Calculated properties

formula & symmetry & theory & result \\
\hline
NaCuO2 & Cmcm & r2SCAN+U & density ρ 4.32 g/cm³; energy above the convex hull of competing phases 18 meV per atom \\
BiCdO$_6$Sr$_2$ & P2$_1$/c & r2SCAN & bulk modulus 108 GPa \\